formula, symmetry, case, method, remark, result
bixbyite In2O3, Ia-3, "Zn on In's site next to interstitial F, in its lowest form at each charge", DD-r2SCAN, not checked against measurements, "relaxation volume (charge -1, Fermi level at the valence band top) 3.8 Å³; relaxation volume (charge -1, Fermi level at the conduction band bottom) -1.8 Å³"
"substrate-free ultrathin film of anatase-type TiO2 (parent space group I41/amd, (101) orientation, 6 cation layers)", -, "1 Ca_Ti and 1 V_O in a bare 2×1 cell of 39 Å², dopants in the first subsurface cation layer", one-shot HSE06 on r2SCAN+rVV10 orbitals and geometries, not checked against measurements, solution energy (taking up rock-salt CaO and giving off rutile TiO2) 1.189 eV per Ca
clean β-Si3N4(0001) surface, -, "surface Si atom (bonded to 3 N, and to N of the adsorbate; 0.2 Å below the adsorbate-free surface's top heavy atom; one of 2 alike) beside reacted SiMe2(NMe2)2 (split into C6H17N2Si (on N and Si) and H (on N)), surface coverage 0.67 nm⁻²", PBEsol ΔSCF on r2SCAN+rVV10 geometries, "its lab check passed, but had no case like this; the surface is metastable, as it has a lower form; other products may be lower", "core-level Si 2p3/2 binding energy (from the vacuum level of the adsorbate-free surface, calibrated to one measured line) 107.40 eV; core-level Si 2p3/2 binding-energy shift (relative to the substrate's own line) 0.68 eV"
reaction Ti(N(CH3)2)2Cl2* → Ti(CH3NCH2)(N(CH3)2)Cl2* + H* on Al-terminated γ-TiAl(110) precovered with 5.8 C2H5 per nm², -, lateral cell area: 1.37 nm², optB88-vdW//rev-vdW-DF2, the same calculation in rev-vdW-DF2 missed its lab check on clean surfaces' barriers; the surface itself rearranges; may include a further rebuilding of the surface; it binds differently on the clean surface, "energy of the transition state less that on the clean surface, both relative to the gas 2.20 eV"
amorphous In-Ga-Zn oxide (In:Ga:Zn = 2:1:1), -, "In atom (neighbours O at 2.11, 2.18, 2.21, 2.22, 2.28 and 2.39 Å; nearest metal Zn at 3.06 Å; 5.0 Å from the defect) at an O vacancy (charge +1; the missing O was bonded to 2 In, 1 Ga and 1 Zn; nearest metals Ga at 2.2 Å, Zn at 2.2 Å, In at 2.4 Å, In at 2.7 Å and In at 3.2 Å)", r²SCAN, not checked against measurements; a learned potential made the glass; this method's Ga and In couplings were 30 to 70% too small in two measured radicals; the isotropic part lacks core polarization; this form is never the stable one in HSE06, isotropic ¹¹⁵In hyperfine coupling 76.6 MHz; principal ¹¹⁵In hyperfine value (smallest in size) 74.6 MHz; principal ¹¹⁵In hyperfine value (middle in size) 74.9 MHz; principal ¹¹⁵In hyperfine value (largest in size) 80.3 MHz
gas-phase dissociation Pt(CO)2(NMe3) → Pt(CO)(NMe3) + CO, -, -, PBE0-D3(BJ)//ωB97X-D3(BJ), not checked against measurements, bond dissociation energy at 0 K 0.83 eV
prereactive complex for Mo(CO)5(g) + SiH(OSiH3)3(g) → MoH(Si(OSiH3)3)(CO)5(g), -, singlet; second reactant: a molecular model of a hydride; surface modeled: silica, PBE0-D3(BJ)//ωB97X-D3(BJ), not checked against measurements, enthalpy at 298 K relative to the separated reactants -82.4 kJ/mol
beta-gallium(III) oxide, C2/m, "Pd_Ga, charge 0, spin 1/2, on the Ga site with 6 O at a mean 2.00 Å, about C1 symmetry, nucleus: O with 3 Ga at 1.88 to 2.13 Å and 1 Pd at 2.00 Å, 2.0 Å from the atom with the most spin", HSE, -, isotropic ¹⁷O hyperfine coupling a -11.2 MHz; axial ¹⁷O hyperfine coupling b (A∥ = a + 2b) -2.59 MHz; net spin on the atom (in its Voronoi cell) 0.010 electrons; net s spin on the atom (in its PAW sphere) 0.001 electrons; net p spin on the atom (in its PAW sphere) 0.008 electrons